With HSE12, we obtain for ordered Mg$_{0.5}$Zn$_{1.5}$YSi$_{2}$ (space group Fmmm) (remark: doubtful: the cell and its end members may not have kept one structure) a mixing enthalpy with respect to P4/mmm Mg$_{2}$YSi$_{2}$ and P4/mmm Zn$_{2}$YSi$_{2}$ of 0.753 meV per atom.
Calculations on ordered Mg$_{1.5}$Zn$_{0.5}$YSi$_{2}$ (space group Fmmm) with r²SCAN-L (remark: doubtful: the cell and its end members may not have kept one structure) yield a mixing enthalpy with respect to P4/mmm Mg$_{2}$YSi$_{2}$ and P4/mmm Zn$_{2}$YSi$_{2}$ of 1.576 meV per atom.